Computed values

pair of bare Cu(111) and, as its reference, amorphous HfO₂ with 6.7 OH/nm², initial uptake of MoO2Cl2 after the inhibitor butylphosphonic acid (100 Pa; a full layer wherever it stays), gas-phase precursor at a pressure of 10 Pa | transition-state theory on r2SCAN+rVV10 (no better than guessing on published processes) (remark: this method missed its lab check on sticking probabilities; first steps on ideal surfaces, not a film's selectivity; one patch of a glass that a learned potential made; the limits are for a further step that takes 1 s or no time; this approach missed its lab check on selectivity; uptake on Cu(111) is rough; uptake on HfO2 is rough) | lower limit of log_10[R_uptake(Cu(111))/R_uptake(HfO₂)] at 250 °C: -9.4 | lower limit of log_10[R_uptake(Cu(111))/R_uptake(HfO₂)] at 400 °C: -10.0 | lower limit of log_10[R_uptake(Cu(111))/R_uptake(HfO₂)] at 550 °C: -10.4 | upper limit of log10 of the uptake rate on Cu(111) over that on HfO₂ at 250 °C: -6.4 | upper limit of log10 of the uptake rate on Cu(111) over that on HfO₂ at 400 °C: -4.7 | upper limit of log10 of the uptake rate on Cu(111) over that on HfO₂ at 550 °C: -3.7